Computed values

A Si atom (in a molecule with no bond to the surface; bonded to 4 I) of intact adsorbed SiI4 on a-SiO2 (4.1 OH/nm²) (adsorbed at a surface density of 0.69 × 10¹⁴ per cm²) was studied in r2SCAN+rVV10 (remark: one small patch, and a learned potential made the glass; the surface is metastable, as it has a lower form), where its length of the shortest silicon–iodine bond equals 2.42 Å, its max. Si-I bond distance equals 2.46 Å and its Δz above the uppermost heavy atom of the adsorbate-free surface equals 0.5 Å.